Computed values

zinc-blende InP (F-43m), Cd on In's site next to a vacancy of P, in its lowest form at each charge by HSE06 -> formation energy change ΔE_form of the defect in charge state 0 for a -1.5% hydrostatic change in cell volume -76 meV, formation energy change ΔE_form of the defect in charge state 0 for a +1.5% hydrostatic change in cell volume 54 meV, strain-induced change in formation energy of the defect in charge state 0, most favourable orientation, (001) biaxial strain of -2% -203 meV, strain-induced change in formation energy of the defect in charge state 0, most favourable orientation, (001) biaxial strain of +2% 3 meV, strain-induced shift in formation energy for the lowest-energy defect orientation, uniaxial stress along [110], -1% strain, q = 0 -81 meV, strain-induced shift in formation energy for the lowest-energy defect orientation, uniaxial stress along [110], +1% strain, q = 0 -2 meV
magnesium oxide (MgO), Li replacing Mg complexed with a Mg vacancy (LiMg–VMg), q = -1, S = 1, near-C2v point group by r2SCAN on HSE06 geometries -> total lithium spin population -0.01 electrons, total magnesium spin population -0.02 electrons, total oxygen spin population 2.03 electrons
α-aluminum oxide (No. 167), Y replacing Al complexed with Zn replacing Al (YAl–ZnAl), charge state +2, total spin 3/2, approximate point group C1 by r2SCAN on HSE06 geometries (remark: the ground state is unsure) -> total aluminum spin population -0.06 electrons, total oxygen spin population 3.00 electrons, total yttrium spin population 0.01 electrons, total zinc spin population 0.05 electrons
reactant complex of the gas-phase oxidative addition NbCp(CO)3 + H2O → NbHCp(OH)(CO)3, 2S+1 = 1 by PW6B95-D3(BJ)//ωB97X-D3(BJ) (remark: not checked against measurements) -> relative enthalpy at 298 K (vs. separated reactants) -76.0 kJ mol⁻¹